Calculated properties

Task: estimate the HSE result for tetragonal Ir₂BaB₂ (space group I4/mmm) (remark: doubtful: it includes the strain energy of another functional's geometry).
Answer: E_f -0.61 eV atom⁻¹